In-doped wurtzite Al₀.₆₇Sc₀.₃₃N with In on 8.33% of cation sites, zero pressure, one Al₂₈Sc₁₆In₄N₄₈ SQS, single-domain state | r2SCAN+rVV10 | clamped-ion piezoelectric coefficient e33: -0.56 C m⁻² | ion-relaxation contribution to e33: 2.91 C m⁻² | frozen-ion elastic constant C33: 357 GPa
polar Pca21 HfO₂ containing 12.5 Y atoms per 100 cation sites and 3.12 compensating vacancies per 100 O sites (dopants successively filling adjacent cation sheets normal to [001]), cell and ions relaxed to zero stress, Hf₂₈Y₄O₆₂ cell, single-domain state, 1 along the long axis, 3 along P measured from the fluorite phase | r2SCAN+rVV10 (remark: a more distorted form of the stress-free polar phase is lower) | clamped-ion piezoelectric coefficient e33: 0.53 C m⁻² | ion-relaxation contribution to e33: -1.66 C m⁻² | frozen-ion elastic constant C33: 441 GPa
Be-doped wurtzite ZnO with Be on 25% of cation sites, (0001) monodomain film, in-plane biaxial strain +1%, a single quasi-random Zn₃₆Be₁₂O₄₈ configuration | r2SCAN+rVV10 | clamped-ion piezoelectric coefficient e33: -0.61 C m⁻² | ion-relaxation contribution to e33: 1.95 C m⁻² | frozen-ion elastic constant C33: 337 GPa
Y-doped wurtzite GaN with Y on 4.17% of cation sites, zero pressure, one Ga₄₆Y₂N₄₈ SQS, single-domain state | r2SCAN+rVV10 | clamped-ion piezoelectric coefficient e33: -0.87 C m⁻² | ion-relaxation contribution to e33: 1.79 C m⁻² | frozen-ion elastic constant C33: 444 GPa
wurtzite Al0.75Sc0.25N with Be on 8.33% of the cation sites and O on 8.33% of the anion sites, stress-free, one quasi-random Al32Sc12Be4N44O4 cell, single domain | r2SCAN+rVV10 | clamped-ion piezoelectric coefficient e33: -0.50 C m⁻² | ion-relaxation contribution to e33: 2.86 C m⁻² | frozen-ion elastic constant C33: 385 GPa
La-doped wurtzite AlN with La on 33.3% of cation sites, (0001) monodomain film, in-plane biaxial strain -2%, a single quasi-random Al₃₂La₁₆N₄₈ configuration | r2SCAN+rVV10 | clamped-ion piezoelectric coefficient e33: -0.80 C m⁻² | ion-relaxation contribution to e33: 1.56 C m⁻² | frozen-ion elastic constant C33: 352 GPa
La-substituted wurtzite AlN (16.7% of all cation sites) with neighboring c-plane cation layers filled one by one, no external stress, supercell composition Al₄₀La₈N₄₈, one polar domain | r2SCAN+rVV10 | clamped-ion piezoelectric coefficient e33: -0.56 C m⁻² | ion-relaxation contribution to e33: 1.90 C m⁻² | frozen-ion elastic constant C33: 392 GPa
Pca2₁ ZrO₂ with 3.12% Ba on cation sites, compensated by vacancies on 1.56% of O sites, biaxially strained (+2%) (111) film, one Zr₃₁BaO₆₃ special quasi-random supercell, monodomain state, direction 1 the long axis and direction 3 the polar axis, with P measured from fluorite | r2SCAN+rVV10 | clamped-ion piezoelectric coefficient e33: 0.60 C m⁻² | ion-relaxation contribution to e33: -2.11 C m⁻² | frozen-ion elastic constant C33: 395 GPa
Pca2₁ Hf₀.₅Zr₀.₅O₂ with 12.5% La on cation sites, compensated by vacancies on 3.12% of O sites, biaxially strained (0%) (001) film, one Hf₁₄Zr₁₄La₄O₆₂ special quasi-random supercell, monodomain state, direction 1 the long axis and direction 3 the polar axis, with P measured from fluorite | r2SCAN+rVV10 | clamped-ion piezoelectric coefficient e33: 0.47 C m⁻² | ion-relaxation contribution to e33: -1.02 C m⁻² | frozen-ion elastic constant C33: 417 GPa
wurtzite AlN with Sr on 4.17% of the cation sites and Zr on 4.17% of the cation sites, stress-free, one quasi-random Al44Sr2Zr2N48 cell, single domain | r2SCAN+rVV10 | clamped-ion piezoelectric coefficient e33: -0.47 C m⁻² | ion-relaxation contribution to e33: 2.15 C m⁻² | frozen-ion elastic constant C33: 436 GPa
wurtzite GaN with Sc on 16.7% of the cation sites, stress-free, one quasi-random Ga40Sc8N48 cell, single domain | r2SCAN+rVV10 | clamped-ion piezoelectric coefficient e33: -0.89 C m⁻² | ion-relaxation contribution to e33: 2.10 C m⁻² | frozen-ion elastic constant C33: 408 GPa
polar orthorhombic (Pca21) HfO2 with Sc on 6.25% of the cation sites and compensating vacancies on 1.56% of the O sites, (001) film at +2% biaxial strain, one quasi-random Hf30Sc2O63 cell, single domain, axis 1 the long one and 3 along the polarization as counted from fluorite | r2SCAN+rVV10 | clamped-ion piezoelectric coefficient e33: 0.54 C m⁻² | ion-relaxation contribution to e33: -2.42 C m⁻² | frozen-ion elastic constant C33: 428 GPa
Pca2_1 Hf₀.₅Zr₀.₅O₂:Ge with 3.12% Ge on the cation sublattice and 3.12% uncompensated O vacancies on the O sublattice, stress-free, one Zr₁₆Hf₁₅GeO₆₂ SQS, monodomain, 1 = long axis, 3 = polarization direction with fluorite as the nonpolar reference | r2SCAN+rVV10 | clamped-ion piezoelectric coefficient e33: 0.64 C m⁻² | ion-relaxation contribution to e33: -2.18 C m⁻² | frozen-ion elastic constant C33: 421 GPa
polar orthorhombic (Pca21) Hf0.5Zr0.5O2 with La on 6.25% of the cation sites, Ga on 6.25% of the cation sites and compensating vacancies on 3.12% of the O sites, stress-free, one quasi-random Hf14Zr14La2Ga2O62 cell, single domain, axis 1 the long one and 3 along the polarization as counted from fluorite | r2SCAN+rVV10 | clamped-ion piezoelectric coefficient e33: 0.52 C m⁻² | ion-relaxation contribution to e33: -1.90 C m⁻² | frozen-ion elastic constant C33: 416 GPa
wurtzite-type GaN with lithium substituted on 2.08% and zirconium on 4.17% of the cation sites, zero pressure, one Ga₄₅Zr₂LiN₄₈ SQS, single-domain state | r2SCAN+rVV10 | clamped-ion piezoelectric coefficient e33: -0.88 C m⁻² | ion-relaxation contribution to e33: 1.84 C m⁻² | frozen-ion elastic constant C33: 444 GPa
wurtzite GaN with Mg on 16.7% of the cation sites and Zr on 16.7% of the cation sites, (0001) film at 0% biaxial strain, one quasi-random Ga32Mg8Zr8N48 cell, single domain | r2SCAN+rVV10 | clamped-ion piezoelectric coefficient e33: -0.80 C m⁻² | ion-relaxation contribution to e33: 2.63 C m⁻² | frozen-ion elastic constant C33: 380 GPa
wurtzite-type GaN with calcium substituted on 25% and tantalum on 12.5% of the cation sites, zero pressure, one Ga₃₀Ca₁₂Ta₆N₄₈ SQS, single-domain state | r2SCAN+rVV10 (remark: functionals disagree widely) | clamped-ion piezoelectric coefficient e33: -0.76 C m⁻² | ion-relaxation contribution to e33: 1.03 C m⁻²
Pca2₁ HfO₂ with 6.25% Nd on cation sites, compensated by vacancies on 1.56% of O sites, biaxially strained (-2%) (001) film, one Hf₃₀Nd₂O₆₃ special quasi-random supercell, monodomain state, direction 1 the long axis and direction 3 the polar axis, with P measured from fluorite | r2SCAN+rVV10 | clamped-ion piezoelectric coefficient e33: 0.62 C m⁻² | ion-relaxation contribution to e33: -1.63 C m⁻² | frozen-ion elastic constant C33: 458 GPa
wurtzite GaN with Zn on 16.7% of the cation sites and Si on 16.7% of the cation sites, stress-free, one quasi-random Ga32Zn8Si8N48 cell, single domain | r2SCAN+rVV10 | clamped-ion piezoelectric coefficient e33: -0.84 C m⁻² | ion-relaxation contribution to e33: 1.58 C m⁻² | frozen-ion elastic constant C33: 483 GPa
Lu-doped wurtzite Al₀.₈₃Sc₀.₁₇N with Lu on 12.5% of cation sites, zero pressure, one Al₃₄Sc₈Lu₆N₄₈ SQS, single-domain state | r2SCAN+rVV10 | clamped-ion piezoelectric coefficient e33: -0.49 C m⁻² | ion-relaxation contribution to e33: 2.79 C m⁻² | frozen-ion elastic constant C33: 376 GPa
substoichiometric polar Pca2_1 HfO₂ with uncompensated oxygen vacancies occupying 1.56% of the O sublattice, (111) layer strained 0% along both in-plane axes, Hf₃₂O₆₃ cell, single ferroelectric domain, long axis labeled 1, polarized along axis 3 relative to the fluorite structure | r2SCAN+rVV10 | clamped-ion piezoelectric coefficient e33: 0.63 C m⁻² | ion-relaxation contribution to e33: -2.14 C m⁻² | frozen-ion elastic constant C33: 447 GPa
Gd-doped wurtzite Ga₀.₇₅Sc₀.₂₅N with Gd on 4.17% of cation sites, zero pressure, one Ga₃₄Sc₁₂Gd₂N₄₈ SQS, single-domain state | r2SCAN+rVV10 | clamped-ion piezoelectric coefficient e33: -0.87 C m⁻² | ion-relaxation contribution to e33: 2.54 C m⁻² | frozen-ion elastic constant C33: 367 GPa
Pca2₁ Hf₀.₂₅Zr₀.₇₅O₂ with 12.5% Gd on cation sites, compensated by vacancies on 3.12% of O sites, stress-free, one Zr₂₁Hf₇Gd₄O₆₂ SQS, monodomain, 1 = long axis, 3 = polarization direction with fluorite as the nonpolar reference | r2SCAN+rVV10 (remark: the polar phase is strongly distorted; a more distorted form of the stress-free polar phase is lower; linear only in small strains; functionals disagree widely) | clamped-ion piezoelectric coefficient e33: 0.41 C m⁻² | ion-relaxation contribution to e33: -1.55 C m⁻²
wurtzite-type Al₀.₆₇Sc₀.₃₃N with zinc substituted on 2.08% and hafnium on 2.08% of the cation sites, zero pressure, one Al₃₀Sc₁₆HfZnN₄₈ SQS, single-domain state | r2SCAN+rVV10 | clamped-ion piezoelectric coefficient e33: -0.52 C m⁻² | ion-relaxation contribution to e33: 3.15 C m⁻² | frozen-ion elastic constant C33: 359 GPa